Calculated properties

At the r2SCAN level, SrCeF6 in Fm-3m shows a formation energy of -4.03 eV/atom. At the r2SCAN level, Li2Ba in #227 shows a formation energy of 0.01 eV/atom. According to HSEsol, Rb2CuRhCl6 in C2/c has a formation energy of -1.37 eV/atom. At the r2SCAN level, LaCu3Al4O12 in #204 shows a formation energy of -2.37 eV/atom. Experimentally, Ag0.5Au0.5 (alloy, Fm-3m) has a formation enthalpy of -0.95 kcal/mol (solid solution). At the r2SCAN level, AgAu in #141 shows a formation energy of -0.08 eV/atom. At the r²SCANh level, LuOI in #129 shows a formation energy of -2.95 eV/atom. According to r2SCAN, NaRa2IO6 in P63/mmc has a formation energy of -1.77 eV/atom. At the HSEsol level, Na2TiN2 in #132 shows a formation energy of -0.74 eV/atom. At the r²SCAN+rVV10 level, Th3O4S2 in I4/mmm shows a formation energy of -3.69 eV/atom. At the r2SCAN level, Hf5Ru11B4 in #83 shows a formation energy of -0.63 eV/atom. At the r²SCAN+rVV10 level, LiSrN in #131 shows a formation energy of -0.64 eV/atom. According to PBE, Li2CoF4 in Cmmm has a formation energy of -2.40 eV/atom. At the PBE level, RbIF6 in R-3 shows a formation energy of -1.94 eV/atom. According to r2SCAN, CsU2O6Cl in #65 has a formation energy of -2.99 eV/atom. At the r²SCAN+rVV10 level, CuHgInI6 in C2 shows a formation energy of -0.39 eV/atom. At the r²SCAN+U level, NaYFe2O6 in #31 shows a formation energy of -2.10 eV/atom.